A surface Mo atom (bonded to 10 Mo, and to F of the adsorbate; 0.2 Å above the adsorbate-free surface's top heavy atom; one of 3 alike) beside intact adsorbed TiF4 on adsorbate-free Mo (110) facet (0.89 nm⁻² coverage) was studied in r2SCAN ΔSCF on r2SCAN+rVV10 geometries (remark: its lab check passed, but had no case like this), where its core-level Mo 3d5/2 binding energy (from the Fermi level, calibrated to one measured line) equals 228.03 eV, its core-level Mo 3d5/2 binding-energy shift (relative to the substrate's own line) equals 0.14 eV, its initial-state part of the Mo 3d5/2 shift (relative to the substrate's own line) equals 0.29 eV and its final-state (screening) part of the Mo 3d5/2 shift (relative to the substrate's own line) equals -0.15 eV.